{"compound": "H-capped germanium (100)-(2×1) surface, one H on each atom of the dimers", "system": "reaction Ge-H* + MoCl5 → Ge-Cl* + MoHCl4, slab cell with a surface area of 1.28 nm²", "method": "r2SCAN+rVV10", "length of the Ge-Cl bond created by the reaction, measured in the product [Å]": 2.19}